Computed values

- VO(H2PO4)(H2O)4⁺ (aq), distorted octahedral, doublet, ligand bound by 1 phosphoryl O, protonated at phosphoryl O ×2; ligand, in any protonation state: phosphate: B3LYP-D4/C-PCM with no outer waters V–phosphoryl O bond length 1.954 Å, d(V–O_oxo) 1.577 Å, shortest vanadium–water bond length 2.040 Å, greatest vanadium–oxygen bond length to an aqua ligand 2.359 Å
- ScAl in Pm-3m, free-standing 1.08 nm diameter [100] nanowire, 16 atoms per repeat, as Al8Sc8: r2SCAN meta-GGA (remark: not checked against measurements; magnetic here, unlike the bulk, perhaps spuriously) per-atom excess energy E_exc vs. bulk (0 K) 0.693 eV/atom, excess energy per unit nominal surface area at 0 K 1.56 J m⁻²
- ordered GeSe0.25S0.75 in P-1, no. 2, I_S defect, ordered-alloy cell, site 2i, Ge coordination number 3, mean interatomic distance to these Ge atoms 2.43 Å: DD-RSH-CAM (remark: a less sure level; may be too deep; this method missed its lab check) (+/0) defect level above the top of the valence band 1.34 eV, (+/0) defect level below the bottom of the conduction band 0.23 eV
- RuTi in Pm-3m, no. 221, O at a vacancy trap on the Ru sublattice, 1 Ru and 4 Ti around the O atom, energy to form the vacancy counted, O2 gas as the O source, removed Ru placed in a pure Ru reservoir: RPBE on rescaled r2SCAN geometries (remark: not checked against measurements) solution energy without ZPE correction -0.90 eV, ZPE-corrected solution energy (ZPE from r2SCAN) -0.86 eV
- α-cristobalite SiO2(101) slab bearing 4.9 single silanols (≡Si-OH) per square nanometer of surface, band of the bend of OH bonded to Si (mixed with the Si-O stretch of OH bonded to Si; motion of the slab's own bonds; the 2nd highest in wavenumber of 3 such; one mode per cell) at the reacting site before the step Hf-O-H* + ZrCl4 → Hf-O-ZrCl3* + HCl (earlier: HfCl4 binds at O-H and loses Cl as HCl, then H2O replaces the grafted group's Cl with OH, releasing HCl (three times)), cell covering 1.6 square nanometres: DFT (PBEsol) (remark: not checked against measurements) IR intensity per cell with the field normal to the surface 5.5 km/mol
- surface formed by adsorbing HCl on bare Cu2O(111) at an areal density of 4.8 nm⁻², removal of one surface atom as H2O(g), simulation cell with a 1.24 nm² cross-section parallel to the surface: rev-vdW-DF2//r2SCAN+rVV10 (remark: not checked against measurements; a rebuilt layer, which a real surface needn't reach; an upper bound) E_rem, lowest value among the sites found, any ligands sourced from the surface 0.79 eV
- oxidation of the Si–Ge bond in Si(GeH3)2(OH)-GeH3 (a cluster model of SiGe) by aqueous H2O2 in the presence of HCl, multi-step oxidation pathway, 3 extra explicit waters, 1 mol L⁻¹ pre-associated etchant: PBE0-D3(BJ)/SMD//B3LYP-D4 (remark: this method missed its lab check; the change with temperature is unreliable; a structure keeps a stray imaginary mode; ωB97M-V's barriers for Ge and SiGe are far above those from measured etch rates) lg(k/s⁻¹) per bond from Eyring theory at 80 °C and c(preassociated etchant) = 1 mol/L -3.7
- In2O3 (amorphous), O atom (bonded to 3 In; 3.85 Å from the defect) at interstitial H (charge +1; as a hydroxyl; nearest metals In at 2.6 Å, In at 2.7 Å, In at 2.7 Å, In at 2.9 Å and In at 2.9 Å): r2SCAN meta-GGA (remark: not checked against measurements; a learned potential made the glass; without the cell's charged background, about 0.2 eV higher per unit of positive charge; with the core hole its sign may differ) O 1s XPS binding energy shift (initial-state approximation) referenced to the mean of all O sites in the defect-free film -0.22 eV, O 1s binding energy shift in the initial-state approximation, relative to the same atom without the defect 0.50 eV
- (NH2 + H)/Si(100)-(2×1) (one pair per dimer, all NH2 on one side of the row), surface Si atom (bonded to H and 2 Si, and to F of the adsorbate; 1.6 Å below the adsorbate-free surface's top heavy atom) beside reacted XeF2 (split into Xe (with no bond to the surface) and 2 × F (on Si)), coverage = 0.85/nm2: r2SCAN on r2SCAN+rVV10 geometries (remark: other products may be lower) Bader charge on Si in the ground state 1.31 e, net Bader charge of the core-ionized silicon atom, core-hole charge included 0.51 e
- V_O–H complex near the Al2O3/Al0.25Ga0.75N(0001) interface, 0.8 Å deep in a-Al2O3 on Ga-face Al0.25Ga0.75N (0001), interface 1: HISS (remark: one site in one model; a metastable level in HSE06; the passivant doesn't stay bonded at the defect; the same calculation in HSE06 missed its lab check) +2/+1 CTL relative to the Al0.25Ga0.75N VBM 0.99 eV
- first intermediate in the aqueous cleavage of the Si-As bond of SiH2(OH)-AsH2 (a cluster model of arsenic-doped silicon) by OH⁻ with N(CH3)4⁺, 3 further explicit waters, etchant at 1 mol/L, its parts already together, associative path; at this point: adduct: ωB97M-V/SMD//B3LYP-D4 WBI of the Si–As bond to the leaving group 0.57, intrinsic atomic orbital partial charge on the central silicon atom 1.16 e, net atomic charge of the leaving As from IAO population analysis -0.44 e
- amorphous InGaZnO4 surface model (OH coverage = 6.9 nm⁻²), band of the Ga-O stretch of OH bonded to Ga (the lower in wavenumber of 2 such; one mode per cell) at the reacting site before the step O-GaMe2* + H2O → O-GaMe(OH)* + CH4 (earlier: GaMe3 binds at O-H and loses Me as CH4), cell covering 1.2 square nanometres: r2SCAN+rVV10 (remark: such values missed their lab check in r2SCAN+rVV10; one small patch, and a learned potential made the glass) harmonic normal-mode frequency 629 cm⁻¹, vibrational wavenumber in the harmonic approximation with hydrogen exchanged for deuterium 639 cm⁻¹
- single H-for-Co substitution 4.3 Å under the mixed Co–Si termination of CoSi(100), H sitting off-center within the vacancy, E_f of the vacancy included: r2SCAN+rVV10 on rescaled rev-vdW-DF2 geometries (remark: the same calculation in rev-vdW-DF2 missed its lab check on pure metals; the slab may have a lower magnetic state; the clean slab may be magnetic) E_f(H_Co) with μ_H = ½ E(H2, g) and μ_Co from ferromagnetic bulk Co 1.75 eV
- Si0.5Ge0.5(100)-(2×1), with one H on each dimer atom, then modified (added HCl: 3.3 per nm²), recoil ejection of H from the surface, kick along the outward normal to the H atom, which has 1 H-Ge bond to the surface and lies 2.10 Å below the highest atom, 1.22 nm² cell at 0 K: r2SCAN meta-GGA (remark: Bader's method divides the host's own bonds unreliably) mean Bader charge ⟨q_Ge⟩ of its bonding partners before the recoil 0.10 e
- gaseous Hf(iPr)(NMe2)3, name: tris(dimethylamido)(isopropyl)hafnium: ωB97M-V//ωB97X-D3(BJ) (remark: not checked against measurements; the ion is at best metastable) electron affinity (adiabatic) -0.69 eV, vertical photodetachment energy of the anion 0.26 eV
- interstitial H in amorphous Ga-Zn oxide (Ga:Zn = 1:1), 162-atom sample no. 7: r2SCAN + transition-state theory (remark: a learned potential made the glass; the activation energy is too high, to judge by measurements) log D (base 10, D in cm²/s) for the +1 charge state at 100 °C -17.4, log D (base 10, D in cm²/s) for the +1 charge state at 200 °C -14.1, log D (base 10, D in cm²/s) for the +1 charge state at 300 °C -12.0, log D (base 10, D in cm²/s) for the +1 charge state at 400 °C -10.5
- monoclinic (P21/c) Hf0.5Zr0.5O2 with Ba on 3.12% of the cation sites and compensating vacancies on 1.56% of the O sites, clamped to the polar phase's (001) plane at -1% biaxial strain, in its own lowest orientation, one quasi-random Zr16Hf15BaO63 cell: DFT (PBEsol) (remark: not checked against measurements) energy above the polar Pca2_1 film -31.1 meV per formula unit
- Ti(CH3)2F2 + Al(CH3)3 → Ti(CH3)3F + Al(CH3)2F (gas-phase ligand exchange): ωB97X-D3(BJ) reaction entropy change ΔS at 298 K and a pressure of 1 bar 17.4 J/(mol K), ΔZPVE from reactants to products -3.4 kJ mol⁻¹
- CH3 adsorbed on Ir(211) precovered with 1.6 hfac per nm², 1.82 nm² cell, hfac: hexafluoroacetylacetonate: optB88-vdW//rev-vdW-DF2 (remark: the same calculation in rev-vdW-DF2 missed its lab check on clean surfaces; the clean surface's cell may differ in width) adsorption energy penalty vs. the clean surface (positive = weaker binding) -0.06 eV
- Ti_Si at the Σ5 (310)[001] STGB in fluorite-type CoSi2, 1.12 at/nm² of solute: r2SCAN meta-GGA (remark: a lower structure may exist) shortest titanium-cobalt distance 2.50 Å, shortest titanium-silicon distance 2.51 Å, titanium solute charge by Bader partitioning 1.39 e, segregation-induced normal expansion of the grain boundary, relative to the undecorated boundary -0.03 Å
- amorphous In-Ga-Zn-O (In:Ga:Zn = 5:1:6), O atom (neighbours Zn at 1.97 Å (which has 4 O), In at 2.20 Å (3 O), In at 2.23 Å (6 O), In at 2.41 Å (6 O); 2.62 Å from the defect) at an O vacancy (charge 0; the missing O was bonded to 1 In and 2 Zn; nearest metals In at 1.3 Å, Zn at 1.7 Å, Zn at 2.7 Å, Zn at 2.8 Å and Zn at 3.2 Å), 1 eV broadening applied, energy calibrant: measured ZnO peak: r2SCAN with a full core hole (remark: not checked against measurements; a learned potential made the glass; includes a lasting rearrangement of the glass) maximum cross-section σ_max of the 1st of 2 O K-edge absorption peaks 1.27 Mb, oxygen K-edge photoabsorption cross section at peak 2 of 2 0.77 Mb
- amorphous HfO2 on amorphous In2O3, Hf atom (bonded to 5 O at 1.95 to 2.50 Å and 1 N at 2.22 Å; bonded to the added N; 1.0 Å into the amorphous HfO2 from the interface) at an O vacancy with added NH (charge +5; spin moment 1 μB; 1.3 Å into the amorphous In2O3 from the interface) in a stack: HSE06 ΔSCF (remark: atoms' shifts narrowly missed their lab check; one small model of the interface; the mean of any spin-split line; includes a wider rearrangement of the stack; atoms move off their sites; the passivant doesn't stay bonded at the defect; the frozen core made Hf's shifts 21% too large in test molecules) EB(Hf 4f, with defect) − EB(Hf 4f, same atom without defect) 1.15 eV
- La:ZrO2 in the antipolar Pbca phase, 6.25 cation% La, with compensating V_O on 1.56% of O sites, εxx = εyy = -3% referred to the polar phase's (001) plane, this phase's own lowest-energy orientation, one SQS realization, Zr30La2O63: r2SCAN+rVV10 average QTAIM atomic charge of La 2.13 e, average QTAIM atomic charge of Zr 2.68 e, average QTAIM atomic charge of O -1.34 e
- cubic SrTiO3 (Pm-3m) with Sb on 6.25% of the Ti sites (1.0×10²¹ cm⁻³), periodic array of neutral dopants, at the undoped r2SCAN lattice, no spin-orbit coupling: r2SCAN meta-GGA (remark: the same calculation in HSE06 missed its lab check; forms that distort the whole host were lower) EF − E_VBM 2.618 eV, m*e,opt 0.774 m₀, unscreened plasma frequency 1.37 eV